According to r²SCAN+rVV10, tetragonal RbLiPa2Te5 [I4/mcm] has a calculated SOC-corrected band gap of 0.00 eV.
According to HSE06, tetragonal SrPd2SbAs [I4/mmm] has a calculated SOC-corrected band gap of 0.00 eV.
At the r²SCAN+rVV10 level, orthorhombic PtAu2Bi4 [Cmmm] shows a calculated SOC-corrected band gap of 0.00 eV.
According to r2SCAN, tetragonal LaIr2GeAs [P4/nmm] has a calculated SOC-corrected band gap of 0.00 eV.
According to HSE06, monoclinic CaTa4O8 [Cm] has a calculated SOC-corrected band gap of 0.00 eV.
According to r2SCAN, orthorhombic Pr2ReC2 [Pnma] (remark: 4f levels left out) has a calculated SOC-corrected band gap of 0.00 eV.
At the r2SCAN level, tetragonal ordered Hf2.5Ti0.5In [I4/mmm] shows a calculated SOC-corrected band gap of 0.00 eV.
At the r2SCAN level, tetragonal Y2AuZn [P4/mmm] shows a calculated SOC-corrected band gap of 0.00 eV.
According to r2SCAN, orthorhombic Pd3PtBi2 [Immm] has a calculated SOC-corrected band gap of 0.00 eV.
At the r2SCAN level, rhombohedral LiMgHf2Rh4 [R-3m] shows a calculated SOC-corrected band gap of 0.00 eV.
At the r2SCAN level, tetragonal Ni9Sb2As [P4/mmm] shows a calculated SOC-corrected band gap of 0.00 eV.
At the HSE06 level, monoclinic PtSe4 [P2_1/c] shows a calculated SOC-corrected band gap of 0.00 eV.